First-principles data

Crystal, Symmetry, Method, Cell volume per atom [A^3/atom]
Ba1 Bi1 Hg1 Na1, F-43m, r²SCAN, 33.7
Ru2 Sc1 Zr1, I4/mmm, HSE, 16.6